Computed values

1. amorphous In-Ga-Zn-O (In:Ga:Zn = 2:2:1), O atom (neighbours Ga at 1.97 Å (which has 5 O), In at 2.17 Å (5 O), In at 2.32 Å (5 O), In at 2.33 Å (5 O)), non-defective cell, melt-quench realization 6, spectrum broadened by 1 eV, photon energies calibrated using the experimental ZnO peak: LAK with a full core hole on r2SCAN geometries (remark: such values missed their lab check; a learned potential made the glass) oxygen K-edge photoabsorption onset (defined by σ reaching 0.25 Mb) 531.56 eV, intensity-weighted mean energy of the O K-edge absorption (528–548 eV) 538.16 eV, oxygen K-edge absorption peak energy (1st of 3 peaks) 532.8 eV, position of the 2nd of 3 oxygen K-edge absorption peaks 535.0 eV, position of the 3rd of 3 oxygen K-edge X-ray absorption peaks 537.6 eV
2. α-Al2O3 (R-3c), Ca on Al's site next to Zr on Al's site, charge +2, spin 1, about C1 symmetry, nucleus: Al with 6 O at 1.80 to 2.03 Å, 1.97 Å from the atom with the most spin, mean of 2 alike: HSE06 (remark: the isotropic part lacks core polarization) ²⁷Al principal hyperfine constant Aii (smallest in magnitude) -7.54 MHz, intermediate-magnitude principal component of A(²⁷Al) -7.89 MHz, largest-magnitude principal component of A(²⁷Al) -8.64 MHz
3. single Mg adatom at an A step (with a square microfacet) of Re(0001): PBEsol (remark: the same calculation in r2SCAN+rVV10 missed its lab check on metal adatoms) energy change on adsorbing a free atom at the step's foot (negative if bound) -2.898 eV
4. monoclinic ZrO2 (P21/c), Hf_Zr–V_O pair, charge +2, on the O site with 3 Zr at 2.05 to 2.16 Å, atom: Zr with 6 O at 2.04 to 2.22 Å, 2.3 Å from the defect: PBEsol ΔSCF on r2SCAN geometries (remark: such values missed their lab check, which had only other elements) Zr 3d binding energy shift with respect to the pristine bulk 0.47 eV
5. amorphous Ga-Zn oxide (Ga:Zn = 2:1), Ga atom (bonded to 5 O; 3.61 Å from the defect) at an O vacancy (charge 0; the missing O was bonded to 3 Ga; nearest metals Ga at 1.4 Å, Ga at 1.5 Å, Ga at 2.8 Å, Ga at 3.4 Å and Ga at 3.6 Å): r2SCAN (remark: such values missed their lab check; a learned potential made the glass; includes a lasting rearrangement of the glass) gallium-71 quadrupolar coupling C_Q -15.3 MHz, quadrupolar asymmetry 0.73
6. bixbyite Sc2O3, Ni_i defect: r2SCAN with HSE06 band edges (remark: a lower state may be missing) zero-phonon transition energy for hole capture by the q = +1 defect 3.12 eV, Franck-Condon shift dFC for capture of a hole by a center of charge +1 1.15 eV, average phonon energy ⟨ħω⟩ for hole trapping at a defect of charge +1 61 meV, HR factor S, lower limit (h⁺ capture, charge state +1) 19.1, classical energy barrier for hole capture by multiphonon emission at charge +1 0.83 eV, FWHM at 300 K of the luminescence from hole capture by a centre of charge +1 0.69 eV
7. hexagonal La2O3(0001) surface, bare, etch step Cl2(g) → Cl (on 1 La) + Cl (on 2 La and 1 O) (Cl2 breaking its Cl-Cl bond), simulation cell of 1.20 nm²: r2SCAN+rVV10 (remark: not checked against measurements; the molecule's bond ends only stretched, and its full parting wasn't followed) reaction energy ΔEr (product relative to isolated reactants) -1.22 eV
8. a shorted capacitor of polar (Pca21) Hf0.5Zr0.5O2 (001) between Si-ended MoSi2(001) electrodes, 8 cation planes thick, ordered alloy, tetragonal MoSi2 strained to fit the film, abrupt single-domain model, polarization counted from cubic fluorite: RPBE on r2SCAN+rVV10 geometries (remark: not checked against measurements) internal electric field along the film normal (positive along the polarization) 5.4 MV/cm